Relaxed structures from a DFT study of these cases:
- tricarbonyl(trimethylenemethane)ruthenium adsorbed on a full inhibitor layer of (dimethylamino)trimethylsilane (bound by SiMe3(NMe2) + H* → SiC3H9* + C2H7N; 2.5 per nm²) on α-cristobalite SiO2(101) with 4.9 single silanols per nm²
- the reaction O-H* + Ru(tmm)(CO)3 → O-Ru(CO)3(tmm·H)* (Ru(tmm)(CO)3 = tricarbonyl(trimethylenemethane)ruthenium) at a full inhibitor layer of (dimethylamino)trimethylsilane (bound by SiMe3(NMe2) + H* → SiC3H9* + C2H7N; 2.5 per nm²) on α-cristobalite SiO2(101) with 4.9 single silanols per nm²
- the reaction Ru(tmm)(CO)3 → Ru(tmm)(CO)2* + CO (Ru(tmm)(CO)3 = tricarbonyl(trimethylenemethane)ruthenium) at a full inhibitor layer of (dimethylamino)trimethylsilane (bound by SiMe3(NMe2) + H* → SiC3H9* + C2H7N; 2.5 per nm²) on α-cristobalite SiO2(101) with 4.9 single silanols per nm²
- tricarbonyl(trimethylenemethane)ruthenium adsorbed on a full inhibitor layer of (dimethylamino)trimethylsilane (bound by SiMe3(NMe2) + H* → SiC3H9* + C2H7N; 2.5 per nm²), less one molecule per cell, on α-cristobalite SiO2(101) with 4.9 single silanols per nm²
- the reaction O-H* + Ru(tmm)(CO)3 → O-Ru(CO)3(tmm·H)* (Ru(tmm)(CO)3 = tricarbonyl(trimethylenemethane)ruthenium) at a full inhibitor layer of (dimethylamino)trimethylsilane (bound by SiMe3(NMe2) + H* → SiC3H9* + C2H7N; 2.5 per nm²), less one molecule per cell, on α-cristobalite SiO2(101) with 4.9 single silanols per nm²
- the reaction Ru(tmm)(CO)3 → Ru(tmm)(CO)2* + CO (Ru(tmm)(CO)3 = tricarbonyl(trimethylenemethane)ruthenium) at a full inhibitor layer of (dimethylamino)trimethylsilane (bound by SiMe3(NMe2) + H* → SiC3H9* + C2H7N; 2.5 per nm²), less one molecule per cell, on α-cristobalite SiO2(101) with 4.9 single silanols per nm²

They can include metastable forms and reference structures, such as a clean host or a free molecule. Learned potentials proposed many of the starting structures, and made any amorphous part.

A slab (C9H40O64Si35), relaxed in r2SCAN+rVV10 with the first 40 atoms held:
148
Lattice="12.8567 0 0 -2.0524 12.6918 0 0 0 25" pbc="T T F"
H 7.08 2.814 6
H 3.353 5.987 6
H -0.375 9.16 6
H 8.755 12.333 6
H 1.73 0.184 6.474
H 10.859 3.357 6.474
H 7.132 6.53 6.474
H 3.405 9.703 6.474
O 5.86 1.102 7.332
O 2.133 4.275 7.332
O 11.262 7.448 7.332
O 7.535 10.621 7.332
Si 6.589 2.542 7.355
Si 2.862 5.715 7.355
Si -0.866 8.888 7.355
Si 8.264 12.061 7.355
Si 2.254 0.295 7.843
O 9.267 0.518 7.774
Si 11.383 3.467 7.843
O 5.539 3.691 7.774
Si 7.656 6.64 7.843
O 1.812 6.864 7.774
Si 3.929 9.813 7.843
O 10.941 10.037 7.774
O 0 2.816 7.898
O 9.129 5.989 7.898
O 5.402 9.162 7.898
O 1.675 12.335 7.898
Si 5.232 0.017 8.345
O 2.383 1.84 8.29
Si 1.505 3.19 8.345
O 11.512 5.013 8.29
Si 10.634 6.363 8.345
O 7.785 8.186 8.29
Si 6.907 9.536 8.345
O 4.058 11.358 8.29
O 7.806 2.577 8.414
O 4.078 5.75 8.414
O 0.351 8.923 8.414
O 9.481 12.096 8.414
Si 9.101 1.721 8.844
Si 5.382 4.897 8.846
Si 1.646 8.064 8.846
Si 10.779 11.238 8.85
O 10.409 2.669 8.866
O 6.682 5.853 8.863
O 2.953 9.015 8.866
O -0.774 12.193 8.865
O 5.242 0.634 9.841
O 10.663 7.005 9.824
O 6.964 10.15 9.835
O 1.555 3.784 9.851
O 8.848 1.152 10.331
O 5.221 4.337 10.35
O 1.408 7.469 10.326
O 10.58 10.655 10.34
O 9.283 5.289 11.242
Si 4.629 0.382 11.313
O 0.114 2.128 11.292
Si 0.924 3.525 11.314
Si 10.032 6.725 11.276
O 5.504 8.503 11.266
Si 6.324 9.897 11.289
O 1.812 11.648 11.316
O 5.316 11.115 11.612
O 3.622 1.581 11.701
O -0.089 4.738 11.65
O 8.993 7.901 11.65
Si 9.415 1.315 11.834
Si 1.958 7.644 11.835
O 10.872 0.633 11.919
Si 5.721 4.546 11.874
Si 11.098 10.837 11.862
O 3.427 6.986 11.956
O -0.292 10.19 12.036
O 7.187 3.912 12.11
O 2.103 9.199 12.235
Si 12.377 1.051 12.342
O 9.567 2.868 12.26
O 5.83 6.103 12.302
Si 4.928 7.446 12.345
O -1.646 12.393 12.277
O 5.815 0.394 12.418
Si 8.74 4.253 12.368
O 11.212 6.743 12.381
O 7.473 9.881 12.426
Si 1.24 10.562 12.378
O 2.062 3.509 12.467
O 8.397 0.558 12.835
Si 3.437 2.727 12.833
O 4.661 3.785 12.813
Si -0.332 5.885 12.763
O 0.947 6.873 12.837
Si 8.815 9.042 12.793
O 10.06 10.07 12.83
Si 5.092 12.232 12.758
O 12.405 1.69 13.821
O 8.926 4.926 13.843
O 4.991 8.136 13.805
O 1.315 11.128 13.892
H 9.836 4.994 14.165
O -0.686 5.213 14.206
H 2.165 11.427 14.234
O 4.832 11.512 14.192
O 3.365 2.099 14.307
H 8.479 7.439 14.306
O 8.69 8.376 14.261
H 5.116 10.595 14.271
H -0.248 4.384 14.425
H 3.655 5.458 14.668
H 8.475 12.029 14.667
H 6.395 2.646 14.854
H 2.415 6.68 14.962
H 9.674 0.791 15.185
H -1.457 11.685 15.25
C 3.373 6.293 15.316
C 10.534 0.153 15.396
H 1.645 0.387 15.439
Si 12.144 1.083 15.354
H 5.581 4.103 15.419
Si 4.679 7.618 15.363
H 6.707 6.197 15.457
C 5.752 3.049 15.641
H 3.29 12.59 15.637
Si 4.164 2.084 15.767
H 3.166 9.517 15.835
C -1.352 12.642 15.766
C 6.268 6.977 16.087
H 11.214 3.211 16.2
H 6.999 7.782 16.189
H 1.626 12.379 16.238
C 4.558 0.334 16.259
H 3.223 5.899 16.324
C 4.052 9.09 16.312
H 0.116 3.179 16.415
H 4.797 9.882 16.416
H 8.333 12.398 16.384
C 12.063 2.576 16.466
H 6.301 2.988 16.584
H 2.566 3.755 16.662
H -1.29 12.436 16.838
C 3.01 2.828 17.028
H 6.101 6.543 17.076
H 4.938 0.336 17.286
H 2.199 2.137 17.268
H 3.764 8.785 17.321
H 11.934 2.28 17.509
H 3.54 3.053 17.957

A slab (C9H40O64Si35), relaxed in r2SCAN+rVV10 with the first 40 atoms held:
148
Lattice="12.8567 0 0 -2.0524 12.6918 0 0 0 25" pbc="T T F"
H 7.08 2.814 6
H 3.353 5.987 6
H -0.375 9.16 6
H 8.755 12.333 6
H 1.73 0.184 6.474
H 10.859 3.357 6.474
H 7.132 6.53 6.474
H 3.405 9.703 6.474
O 5.86 1.102 7.332
O 2.133 4.275 7.332
O 11.262 7.448 7.332
O 7.535 10.621 7.332
Si 6.589 2.542 7.355
Si 2.862 5.715 7.355
Si -0.866 8.888 7.355
Si 8.264 12.061 7.355
Si 2.254 0.295 7.843
O 9.267 0.518 7.774
Si 11.383 3.467 7.843
O 5.539 3.691 7.774
Si 7.656 6.64 7.843
O 1.812 6.864 7.774
Si 3.929 9.813 7.843
O 10.941 10.037 7.774
O 0 2.816 7.898
O 9.129 5.989 7.898
O 5.402 9.162 7.898
O 1.675 12.335 7.898
Si 5.232 0.017 8.345
O 2.383 1.84 8.29
Si 1.505 3.19 8.345
O 11.512 5.013 8.29
Si 10.634 6.363 8.345
O 7.785 8.186 8.29
Si 6.907 9.536 8.345
O 4.058 11.358 8.29
O 7.806 2.577 8.414
O 4.078 5.75 8.414
O 0.351 8.923 8.414
O 9.481 12.096 8.414
Si 9.101 1.721 8.843
Si 5.382 4.896 8.846
Si 1.647 8.065 8.847
Si 10.776 11.239 8.847
O 10.411 2.667 8.867
O 6.683 5.85 8.863
O 2.953 9.017 8.866
O -0.773 12.188 8.867
O 5.24 0.623 9.847
O 10.687 7.002 9.824
O 6.975 10.163 9.829
O 1.564 3.767 9.857
O 8.843 1.157 10.332
O 5.21 4.338 10.348
O 1.424 7.477 10.335
O 10.535 10.662 10.333
O 9.326 5.237 11.197
O 5.522 8.49 11.217
Si 4.666 0.374 11.337
O 0.195 2.062 11.319
Si 0.96 3.484 11.327
Si 10.056 6.681 11.267
Si 6.345 9.882 11.282
O 1.826 11.651 11.344
O 8.989 7.826 11.648
O 5.337 11.085 11.643
O 3.673 1.579 11.744
O -0.081 4.676 11.664
Si 9.435 1.301 11.826
Si 1.967 7.632 11.848
Si 11.086 10.788 11.846
O 10.896 0.627 11.874
Si 5.734 4.553 11.863
O -0.292 10.146 11.924
O 3.446 7 11.977
O 7.202 3.909 12.064
O 9.579 2.849 12.28
Si 8.753 4.236 12.339
O 5.856 6.111 12.279
Si 4.958 7.456 12.325
O 2.077 9.182 12.291
O -1.667 12.325 12.336
O 5.875 0.38 12.41
Si 12.393 1.009 12.356
O 11.229 6.692 12.383
O 7.505 9.843 12.409
Si 1.213 10.549 12.352
O 2.099 3.502 12.479
O 8.451 0.53 12.846
O 4.692 3.805 12.83
Si -0.313 5.836 12.764
O 0.965 6.826 12.833
Si 8.819 8.971 12.784
O 10.098 9.958 12.816
Si 5.136 12.21 12.788
Si 3.478 2.734 12.866
O 12.369 1.667 13.827
O 8.925 4.954 13.798
O 5.057 8.189 13.759
O 1.286 11.214 13.829
H 9.808 4.902 14.187
O -0.64 5.166 14.216
H 8.617 7.319 14.25
O 8.644 8.283 14.242
O 4.952 11.515 14.24
H 5.086 10.562 14.255
H 6.496 1.932 14.397
O 3.413 2.142 14.354
H -0.196 4.33 14.392
H 8.214 12.103 14.533
H 1.059 10.687 14.596
H 4.924 5.368 15.037
H 9.803 11.449 14.951
H 9.614 2.403 15.084
H 6.304 3.507 15.159
H 2.454 7.259 15.163
C 9.043 12.177 15.243
Si 11.778 1.213 15.321
C 6.153 2.437 15.302
H 6.544 5.994 15.328
Si 4.87 7.811 15.373
H 2.712 8.971 15.52
C 5.498 6.083 15.631
H 2.809 12.266 15.598
Si 4.387 1.99 15.699
C 10.44 2.416 15.8
C 3.053 7.957 15.753
H 10.817 3.44 15.871
H 6.885 9.093 15.977
H 1.181 0.696 16.133
H 6.798 2.113 16.124
H 8.659 11.881 16.223
C 4.345 0.231 16.299
H 5.434 10.045 16.34
C 5.86 9.04 16.353
H 1.273 12.559 16.439
C 0.367 1.336 16.481
H 0.748 2.359 16.51
H 3.432 4.1 16.607
H 5.425 5.779 16.678
H 10.029 2.152 16.778
H 2.845 7.771 16.81
C 3.698 3.122 17.015
H 4.858 0.17 17.263
H 5.903 8.723 17.399
H 0.108 1.043 17.501
H 2.807 2.695 17.478
H 4.437 3.283 17.804

A slab (C16H46O67RuSi35), relaxed in r2SCAN+rVV10 with the first 40 atoms held:
165
Lattice="12.8567 0 0 -2.0524 12.6918 0 0 0 27.5" pbc="T T F"
H 7.08 2.814 6
H 3.353 5.987 6
H -0.375 9.16 6
H 8.755 12.333 6
H 1.73 0.184 6.474
H 10.859 3.357 6.474
H 7.132 6.53 6.474
H 3.405 9.703 6.474
O 5.86 1.102 7.332
O 2.133 4.275 7.332
O 11.262 7.448 7.332
O 7.535 10.621 7.332
Si 6.589 2.542 7.355
Si 2.862 5.715 7.355
Si -0.866 8.888 7.355
Si 8.264 12.061 7.355
Si 2.254 0.295 7.843
O 9.267 0.518 7.773
Si 11.383 3.467 7.843
O 5.539 3.691 7.773
Si 7.656 6.64 7.843
O 1.812 6.864 7.773
Si 3.929 9.813 7.843
O 10.941 10.037 7.773
O 0 2.816 7.898
O 9.129 5.989 7.898
O 5.402 9.162 7.898
O 1.675 12.335 7.898
Si 5.232 0.017 8.345
O 2.383 1.84 8.29
Si 1.505 3.19 8.345
O 11.512 5.013 8.29
Si 10.634 6.363 8.345
O 7.785 8.186 8.29
Si 6.907 9.536 8.345
O 4.058 11.358 8.29
O 7.806 2.577 8.414
O 4.078 5.75 8.414
O 0.351 8.923 8.414
O 9.481 12.096 8.414
Si 9.102 1.721 8.839
Si 5.386 4.898 8.849
Si 10.775 11.237 8.84
O 10.411 2.667 8.866
O 6.683 5.856 8.862
Si 1.644 8.061 8.858
O 2.951 9.014 8.866
O -0.775 12.19 8.867
O 5.268 0.632 9.843
O 10.681 7.074 9.777
O 6.988 10.159 9.83
O 1.476 3.744 9.882
O 8.852 1.141 10.321
O 10.528 10.625 10.308
O 5.26 4.348 10.361
O 1.436 7.469 10.353
O 9.472 5.221 11.151
Si 10.102 6.712 11.225
O 5.528 8.475 11.197
Si 4.697 0.358 11.329
Si 6.361 9.861 11.279
O 1.86 11.635 11.29
Si 0.976 3.516 11.414
O 0.226 2.088 11.526
O 8.955 7.78 11.618
O 5.367 11.071 11.652
O 10.929 0.587 11.835
Si 9.478 1.285 11.8
O 3.708 1.555 11.755
Si 11.114 10.736 11.803
Si 5.819 4.563 11.868
O -0.046 4.691 11.858
Si 1.973 7.633 11.872
O -0.259 10.102 11.852
O 3.454 6.995 12.008
O 7.314 3.987 12.069
O 9.649 2.828 12.242
Si 8.886 4.249 12.313
O 5.873 6.118 12.31
O 11.318 6.844 12.262
Si 4.97 7.458 12.325
O 2.114 9.192 12.28
Si 1.229 10.547 12.302
O -1.624 12.269 12.284
O 5.897 0.353 12.417
Si 12.406 0.927 12.417
O 2.229 3.551 12.443
O 7.516 9.802 12.415
O 8.485 0.532 12.829
O 4.824 3.751 12.832
Si 8.84 8.93 12.753
O 10.129 9.901 12.773
Si 5.174 12.207 12.783
Si 3.565 2.733 12.857
Si -0.345 5.926 12.879
O 0.992 6.871 12.915
O 5.101 8.229 13.74
O 9.163 4.971 13.75
O 1.265 11.252 13.759
O 12.307 1.348 13.966
H 10.116 5.048 13.978
H 8.55 7.276 14.178
O 8.737 8.222 14.215
O 5.013 11.52 14.245
O -0.869 5.431 14.306
H 5.286 10.596 14.269
H 8.159 11.726 14.268
H 6.606 2.039 14.372
O 3.494 2.159 14.359
H 0.924 10.762 14.509
H 1.589 4.359 14.651
O -0.669 9.2 14.921
H 0.153 3.383 14.983
H 2.31 8.326 15.005
H 9.612 11.047 15.018
H 9.327 1.802 15.085
H 4.224 5.609 15.076
C 8.823 11.793 15.133
H 6.31 3.557 15.209
C 6.23 2.472 15.3
C -0.778 8.133 15.308
Si 11.565 0.814 15.353
C 1.018 3.86 15.43
Si 4.759 8.03 15.352
H 3.121 9.845 15.385
H 2.892 12.199 15.393
H 10.485 3.046 15.528
H 5.891 5.869 15.584
C 3.076 8.782 15.636
Si 4.49 1.921 15.672
C 10.188 2.013 15.724
C 4.862 6.212 15.73
H 1.653 3.078 15.847
H 2.031 6.28 15.84
H 7.045 8.71 15.997
H 8.234 11.523 16.015
H 6.893 2.152 16.11
C 4.478 0.128 16.155
Ru -0.905 6.421 16.161
H 0.9 0.252 16.309
C 10.029 6.285 16.293
C 6.037 8.96 16.332
H 5.915 10.044 16.262
H 1.406 12.464 16.325
C 0.664 4.79 16.533
O 8.92 6.233 16.549
C 1.299 6.049 16.601
C 0.003 0.742 16.697
H 2.762 8.698 16.68
H 9.851 1.94 16.762
H 4.589 5.998 16.766
H 3.621 3.933 16.894
H 5.037 0.005 17.088
H 0.3 1.718 17.081
C 3.835 2.891 17.133
H 11.829 3.635 17.175
C -0.449 4.53 17.36
H 5.953 8.696 17.39
H 12.494 0.149 17.54
H 2.931 2.442 17.551
H 1.452 6.545 17.553
C -0.909 7.281 17.812
H 4.594 2.883 17.921
H -0.466 4.888 18.383
O -0.899 7.819 18.823

A slab (C9H40O64Si35), relaxed in r2SCAN+rVV10 with the first 40 atoms held:
148
Lattice="12.8567 0 0 -2.0524 12.6918 0 0 0 25" pbc="T T F"
H 7.08 2.814 6
H 3.353 5.987 6
H -0.375 9.16 6
H 8.755 12.333 6
H 1.73 0.184 6.474
H 10.859 3.357 6.474
H 7.132 6.53 6.474
H 3.405 9.703 6.474
O 5.86 1.102 7.332
O 2.133 4.275 7.332
O 11.262 7.448 7.332
O 7.535 10.621 7.332
Si 6.589 2.542 7.355
Si 2.862 5.715 7.355
Si -0.866 8.888 7.355
Si 8.264 12.061 7.355
Si 2.254 0.295 7.843
O 9.267 0.518 7.774
Si 11.383 3.467 7.843
O 5.539 3.691 7.774
Si 7.656 6.64 7.843
O 1.812 6.864 7.774
Si 3.929 9.813 7.843
O 10.941 10.037 7.774
O 0 2.816 7.898
O 9.129 5.989 7.898
O 5.402 9.162 7.898
O 1.675 12.335 7.898
Si 5.232 0.017 8.345
O 2.383 1.84 8.29
Si 1.505 3.19 8.345
O 11.512 5.013 8.29
Si 10.634 6.363 8.345
O 7.785 8.186 8.29
Si 6.907 9.536 8.345
O 4.058 11.358 8.29
O 7.806 2.577 8.414
O 4.078 5.75 8.414
O 0.351 8.923 8.414
O 9.481 12.096 8.414
Si 9.1 1.72 8.845
Si 5.382 4.894 8.848
Si 1.647 8.064 8.845
O 10.409 2.668 8.867
O 6.681 5.852 8.863
O 2.952 9.017 8.865
Si 10.782 11.238 8.853
O -0.775 12.197 8.863
O 5.221 0.651 9.833
O 1.551 3.798 9.843
O 10.661 7.004 9.824
O 6.963 10.164 9.83
O 8.842 1.151 10.332
O 5.224 4.319 10.347
O 1.418 7.46 10.324
O 10.614 10.657 10.35
O 9.262 5.303 11.245
O 5.475 8.529 11.233
Si 4.6 0.42 11.305
O 0.1 2.154 11.279
Si 0.906 3.555 11.301
Si 10.018 6.736 11.273
Si 6.303 9.917 11.276
O 1.768 11.694 11.316
O -0.108 4.771 11.626
O 8.983 7.92 11.633
O 5.297 11.137 11.598
O 3.614 1.633 11.702
Si 9.401 1.317 11.838
Si 1.955 7.659 11.834
O 10.861 0.647 11.932
Si 5.713 4.561 11.87
Si 11.094 10.862 11.885
O 3.422 7.006 11.991
O 7.174 3.927 12.144
O -0.296 10.237 12.136
O 5.839 6.128 12.24
O 2.097 9.224 12.194
Si 12.366 1.083 12.338
O 9.547 2.872 12.257
Si 4.937 7.466 12.327
O -1.661 12.423 12.279
O 5.801 0.43 12.391
Si 8.733 4.262 12.375
O 11.189 6.759 12.388
O 7.446 9.897 12.42
Si 1.255 10.592 12.395
O 2.042 3.56 12.455
Si 5.06 12.254 12.74
O 8.392 0.545 12.84
Si 3.413 2.778 12.836
O 4.645 3.834 12.833
Si -0.344 5.909 12.752
O 0.933 6.898 12.833
Si 8.788 9.057 12.777
O 10.031 10.088 12.823
O 12.403 1.746 13.802
O 8.962 4.933 13.847
O 5.063 8.149 13.78
O 1.471 11.143 13.907
H 9.879 4.954 14.156
O -0.69 5.218 14.19
O 8.624 8.367 14.235
H 2.388 11.294 14.171
O 4.72 11.534 14.164
O 3.3 2.157 14.31
H 8.643 7.405 14.254
H -0.182 4.436 14.43
H 5.188 10.716 14.363
H 6.298 2.735 14.698
H 2.777 6.464 15.001
H 9.793 0.435 15.069
H 5.864 5.424 15.066
H 10.307 11.522 15.085
H 6.256 1.033 15.177
H -0.976 12.284 15.315
Si 12.114 1.272 15.372
H 9.802 2.167 15.391
Si 4.895 7.703 15.376
H 2.472 8.151 15.397
C 5.958 2.041 15.47
H 7.073 6.581 15.618
C 3.1 7.29 15.641
C 10.839 12.298 15.644
C 10.276 1.218 15.657
C 6.032 6.274 15.73
Si 4.122 2.153 15.759
H 1.039 2.826 16.019
H 3.845 4.599 16.021
H 6.398 9.524 16.107
H 1.553 12.453 16.171
H 4.699 10 16.347
H 6.494 2.282 16.392
C 0.046 2.599 16.413
H -0.543 3.52 16.421
C 5.407 9.169 16.403
C 3.518 0.691 16.736
H 10.057 1.023 16.711
C 3.721 3.731 16.669
H 2.895 7.008 16.676
H 10.813 12.015 16.7
H 5.902 5.922 16.757
H 2.469 0.808 17.017
H 2.701 3.745 17.056
H 0.165 2.287 17.453
H 4.399 3.858 17.518
H 5.472 8.879 17.454
H 4.099 0.587 17.656

A slab (C16H46O67RuSi35), relaxed in r2SCAN+rVV10 with the first 40 atoms held:
165
Lattice="12.8567 0 0 -2.0524 12.6918 0 0 0 27.5" pbc="T T F"
H 7.08 2.814 6
H 3.353 5.987 6
H -0.375 9.16 6
H 8.755 12.333 6
H 1.73 0.184 6.474
H 10.859 3.357 6.474
H 7.132 6.53 6.474
H 3.405 9.703 6.474
O 5.86 1.102 7.332
O 2.133 4.275 7.332
O 11.262 7.448 7.332
O 7.535 10.621 7.332
Si 6.589 2.542 7.355
Si 2.862 5.715 7.355
Si -0.866 8.888 7.355
Si 8.264 12.061 7.355
Si 2.254 0.295 7.843
O 9.267 0.518 7.773
Si 11.383 3.467 7.843
O 5.539 3.691 7.773
Si 7.656 6.64 7.843
O 1.812 6.864 7.773
Si 3.929 9.813 7.843
O 10.941 10.037 7.773
O 0 2.816 7.898
O 9.129 5.989 7.898
O 5.402 9.162 7.898
O 1.675 12.335 7.898
Si 5.232 0.017 8.345
O 2.383 1.84 8.29
Si 1.505 3.19 8.345
O 11.512 5.013 8.29
Si 10.634 6.363 8.345
O 7.785 8.186 8.29
Si 6.907 9.536 8.345
O 4.058 11.358 8.29
O 7.806 2.577 8.414
O 4.078 5.75 8.414
O 0.351 8.923 8.414
O 9.481 12.096 8.414
Si 5.375 4.894 8.842
Si 1.646 8.065 8.837
Si 9.101 1.723 8.853
O 10.411 2.668 8.865
O 6.682 5.845 8.865
O 2.952 9.016 8.865
Si 10.782 11.237 8.857
O -0.774 12.193 8.864
O 5.214 0.645 9.837
O 1.577 3.798 9.84
O 10.705 6.981 9.829
O 6.966 10.137 9.849
O 5.156 4.314 10.328
O 1.392 7.45 10.3
O 8.859 1.196 10.361
O 10.61 10.667 10.362
O 0.16 2.095 11.222
O 9.274 5.261 11.21
O 5.483 8.482 11.23
Si 4.608 0.385 11.312
Si 0.93 3.518 11.29
Si 10.057 6.677 11.265
Si 6.319 9.861 11.302
O 1.776 11.658 11.304
O -0.105 4.716 11.61
O 9.011 7.866 11.586
O 3.618 1.581 11.749
O 5.338 11.084 11.666
Si 5.685 4.527 11.836
Si 1.953 7.629 11.8
Si 9.4 1.347 11.879
O 3.414 6.952 11.907
Si 11.091 10.84 11.903
O 10.872 0.708 11.971
O 7.145 3.857 11.999
O -0.294 10.224 12.141
O 5.833 6.085 12.236
O 2.104 9.19 12.175
Si 12.398 1.097 12.339
Si 8.666 4.273 12.34
Si 4.911 7.415 12.305
O -1.698 12.392 12.339
O 5.82 0.378 12.382
O 9.497 2.889 12.375
O 11.198 6.684 12.408
Si 1.267 10.558 12.386
O 2.052 3.523 12.46
O 7.461 9.782 12.458
O 4.651 3.798 12.832
Si -0.314 5.847 12.751
O 0.932 6.875 12.792
Si 8.824 8.965 12.752
O 10.044 10.015 12.829
Si 5.081 12.228 12.775
O 8.41 0.523 12.858
Si 3.418 2.745 12.864
O 8.783 5.146 13.715
O 12.501 1.855 13.752
O 4.955 8.088 13.763
O 1.494 11.104 13.898
H 8.711 7.133 14.023
O -0.529 5.166 14.201
O 8.713 8.1 14.154
H 2.413 11.213 14.173
O 4.711 11.585 14.223
O 3.316 2.17 14.359
H -0.007 4.381 14.397
H 8.665 4.754 14.594
H -1.12 8.485 14.617
H 5.315 10.959 14.633
H 6.307 2.983 14.793
H 2.648 6.219 14.818
H 6.346 1.222 14.952
H 5.633 5.353 15.032
H 9.821 0.889 15.066
H 10.447 11.797 15.116
H 2.197 7.879 15.191
H 10.034 2.63 15.287
Si 4.653 7.603 15.328
Si 12.21 1.541 15.361
C 6.017 2.144 15.43
H -0.879 12.601 15.444
H 6.857 6.553 15.475
C 2.877 7.068 15.467
C 10.373 1.645 15.624
C -1.313 8.982 15.563
H -0.972 10.006 15.647
C 5.839 6.211 15.677
H 11.052 6.326 15.692
C -1.938 12.58 15.712
Si 4.186 2.126 15.782
H 1.166 3.133 15.878
H 1.712 12.383 16.062
H 3.693 4.523 16.228
H 5.951 9.509 16.243
C 0.205 2.883 16.334
Ru 9.41 8.616 16.277
H 4.203 9.85 16.26
C 8.579 10.3 16.257
H 6.56 2.227 16.376
H -0.389 3.797 16.419
C 4.961 9.078 16.415
O 8.008 11.3 16.355
H 2.638 6.777 16.493
C 8.525 4.49 16.641
C 10.83 6.896 16.586
C 3.718 0.577 16.696
H 10.109 1.532 16.678
H 5.794 5.883 16.717
C 11.389 8.2 16.737
C 3.752 3.612 16.823
H 10.83 12.292 16.763
H 2.703 0.645 17.094
H 2.801 3.49 17.342
H 0.413 2.54 17.351
C 8.101 7.91 17.408
H 4.394 0.428 17.542
H 10.629 6.327 17.486
H 4.926 8.793 17.469
H 4.524 3.766 17.582
O 8.409 4.312 17.745
C 10.832 8.931 17.854
H 11.124 9.966 17.983
O 7.416 7.499 18.243
H 10.625 8.392 18.772

A slab (C15H46O66RuSi35), relaxed in r2SCAN+rVV10 with the first 40 atoms held:
163
Lattice="12.8567 0 0 -2.0524 12.6918 0 0 0 27.5" pbc="T T F"
H 7.08 2.814 6
H 3.353 5.987 6
H -0.375 9.16 6
H 8.755 12.333 6
H 1.73 0.184 6.474
H 10.859 3.357 6.474
H 7.132 6.53 6.474
H 3.405 9.703 6.474
O 5.86 1.102 7.332
O 2.133 4.275 7.332
O 11.262 7.448 7.332
O 7.535 10.621 7.332
Si 6.589 2.542 7.355
Si 2.862 5.715 7.355
Si -0.866 8.888 7.355
Si 8.264 12.061 7.355
Si 2.254 0.295 7.843
O 9.267 0.518 7.773
Si 11.383 3.467 7.843
O 5.539 3.691 7.773
Si 7.656 6.64 7.843
O 1.812 6.864 7.773
Si 3.929 9.813 7.843
O 10.941 10.037 7.773
O 0 2.816 7.898
O 9.129 5.989 7.898
O 5.402 9.162 7.898
O 1.675 12.335 7.898
Si 5.232 0.017 8.345
O 2.383 1.84 8.29
Si 1.505 3.19 8.345
O 11.512 5.013 8.29
Si 10.634 6.363 8.345
O 7.785 8.186 8.29
Si 6.907 9.536 8.345
O 4.058 11.358 8.29
O 7.806 2.577 8.414
O 4.078 5.75 8.414
O 0.351 8.923 8.414
O 9.481 12.096 8.414
Si 9.101 1.721 8.848
Si 5.379 4.894 8.846
Si 1.645 8.064 8.84
O 10.41 2.668 8.866
O 6.681 5.85 8.862
O 2.952 9.015 8.865
Si 10.782 11.238 8.857
O -0.773 12.194 8.863
O 5.213 0.638 9.841
O 1.568 3.801 9.841
O 10.691 7.006 9.816
O 6.955 10.136 9.85
O 8.849 1.17 10.344
O 5.208 4.312 10.339
O 1.386 7.45 10.306
O 10.61 10.676 10.364
O 0.158 2.091 11.222
O 9.258 5.267 11.17
Si 10.02 6.694 11.237
O 5.437 8.517 11.242
Si 4.607 0.391 11.319
Si 0.923 3.516 11.292
Si 6.297 9.882 11.302
O 1.773 11.664 11.322
O -0.122 4.71 11.615
O 8.97 7.872 11.574
O 3.622 1.597 11.742
O 5.338 11.124 11.659
Si 1.935 7.626 11.812
O 10.874 0.677 11.938
Si 9.41 1.336 11.85
Si 5.699 4.555 11.86
O 3.395 6.954 11.931
Si 11.084 10.847 11.906
O 7.165 3.921 12.109
O -0.304 10.228 12.148
O 5.828 6.121 12.228
O 2.081 9.186 12.19
Si 12.385 1.095 12.336
O 9.545 2.89 12.287
Si 8.717 4.272 12.338
Si 4.891 7.438 12.318
O 5.813 0.389 12.396
O 11.166 6.703 12.375
Si 1.256 10.562 12.4
O -1.698 12.395 12.357
O 2.046 3.53 12.459
O 7.44 9.794 12.457
Si -0.356 5.86 12.727
Si 8.802 8.977 12.741
O 4.643 3.823 12.827
O 0.908 6.861 12.8
O 10.028 10.016 12.816
Si 5.088 12.257 12.784
O 8.413 0.559 12.856
Si 3.42 2.759 12.861
O 12.444 1.873 13.738
O 8.925 5.04 13.773
O 4.944 8.095 13.78
O 1.477 11.103 13.913
H 9.816 4.99 14.146
H 8.636 7.159 14.053
O 8.707 8.123 14.15
O -0.706 5.198 14.17
H 2.394 11.212 14.197
O 4.744 11.609 14.234
O 3.32 2.179 14.352
H -0.119 4.519 14.516
H -1.111 8.582 14.648
H 6.307 2.92 14.71
H 5.416 11.108 14.705
H 2.662 6.196 14.812
H 9.758 1.047 15.062
H 6.357 1.185 15.05
H 5.63 5.349 15.053
H 2.195 7.855 15.184
H 10.386 11.874 15.164
Si 4.65 7.597 15.345
Si 12.16 1.623 15.358
C 6.02 2.15 15.428
H 9.979 2.763 15.418
H 6.866 6.529 15.492
C 2.875 7.046 15.465
H -0.941 12.676 15.506
C -1.333 9.113 15.569
H -1.006 10.143 15.621
C 10.332 1.756 15.659
C 5.841 6.21 15.691
Si 4.191 2.139 15.778
H 1.139 3.229 15.785
H 11.077 6.477 15.767
C -2.005 12.665 15.755
C 8.478 10.381 16.09
O 7.839 11.345 16.051
H 1.701 12.397 16.069
H 3.685 4.535 16.22
Ru 9.379 8.741 16.247
H 4.162 9.843 16.24
C 0.198 2.975 16.283
H 5.909 9.515 16.284
H 6.566 2.343 16.356
H -0.396 3.883 16.416
C 4.919 9.078 16.433
H 2.627 6.752 16.489
C 10.815 7.058 16.643
C 3.71 0.596 16.697
H 10.094 1.562 16.708
H 5.798 5.881 16.73
C 3.741 3.624 16.814
C 11.352 8.373 16.768
H 10.743 12.396 16.809
H 2.695 0.67 17.093
H 0.459 2.629 17.286
H 2.786 3.498 17.324
C 8.067 8.03 17.376
H 4.383 0.447 17.546
H 10.585 6.501 17.543
H 4.851 8.802 17.487
H 4.506 3.781 17.579
C 10.759 9.135 17.845
H 11.035 10.179 17.943
O 7.386 7.62 18.213
H 10.536 8.627 18.775
